Computed values

| crystal | symmetry | case | method | remark | result |
|---|---|---|---|---|---|
| BeHgS2 | Cm | - | PBEsol | - | min. optical phonon freq. at Γ (imag. as negative) 23.82 1/cm |
| magnesium strontium fluoride MgSrF2 | R-3m, rhombohedral | - | r2SCAN | - | min. optical phonon freq. at Γ (imag. as negative) -51.16 1/cm |
| antifluorite Li2O | - | - | MACE-MPA-0 (machine-learned potential) | - | min. optical phonon freq. at Γ (imag. as negative) 347.8 1/cm |
| tin hafnium oxide SnHf3O8 | Immm, orthorhombic | - | PBEsol | - | min. optical phonon freq. at Γ (imag. as negative) 56.09 1/cm |
| Al2GaAsSb2 | P3m1, trigonal | - | PET-OMat-S (machine-learned potential) | - | min. optical phonon freq. at Γ (imag. as negative) 30.82 1/cm; orientation-averaged phonon thermal conductivity at 300 K 15.00 W/mK; lattice thermal conductivity κ_⊥ (normal to c) at 300 K 17.15 W/mK; κ_L along the c axis at 300 K 10.69 W/mK; lattice thermal conductivity (κ_xx + κ_yy + κ_zz)/3 at 300 K with one isotope per element 15.20 W/mK |
| ordered Ga2.5Al0.5NP2 | P3m1, trigonal | +0.8% (11-20) biaxial strain | PET-OMat-S+D3(BJ) (machine-learned potential) | - | min. optical phonon freq. at Γ (imag. as negative) 48.49 1/cm |
| Ag2Ba2S2Se | C2/m, monoclinic | +1.5% (001) biaxial strain | SevenNet-l3i5 (machine-learned potential) | - | min. optical phonon freq. at Γ (imag. as negative) 45.08 1/cm |
| La-Rh-Zn compound LaRh2Zn3 | P6/mmm, hexagonal | uniaxially strained by +2% along [1-100], zero transverse strain | HSE06 | - | min. optical phonon freq. at Γ (imag. as negative) 81.71 1/cm |
| Mo-Cu-Al compound MoCu2Al | P4/mmm, tetragonal | - | SevenNet-l3i5 (machine-learned potential) | - | min. optical phonon freq. at Γ (imag. as negative) 111.2 1/cm |
| In2Al2P3As | R3m | - | PET-OMAD-S (machine-learned potential) | - | min. optical phonon freq. at Γ (imag. as negative) 38.59 1/cm |
| L10 PtV | - | ε_[001] = +1%, uniaxial | HSE06 | - | min. optical phonon freq. at Γ (imag. as negative) 170.4 1/cm |
| CuAlTe2 | Pm | at 2 GPa | rev-vdW-DF2+U | doubtful | min. optical phonon freq. at Γ (imag. as negative) 39.00 1/cm |
| Al4NAs3 | Amm2, orthorhombic | - | r2SCAN | - | min. optical phonon freq. at Γ (imag. as negative) 63.13 1/cm |
| Sc2BaS2Se2 | Cccm, orthorhombic | - | r2SCAN | - | min. optical phonon freq. at Γ (imag. as negative) 12.55 1/cm; average electronic part of the relative permittivity 4.868; n_∞ (orientational average) 2.206 |
| PbSi3CGe3 | Pmm2, orthorhombic | +2.4% (100) biaxial strain | GFN1-xTB (tight binding) | - | min. optical phonon freq. at Γ (imag. as negative) 59.66 1/cm |
| WHf3Se5Te3 | P3m1, trigonal | - | rVV10 | - | min. optical phonon freq. at Γ (imag. as negative) 15.45 1/cm |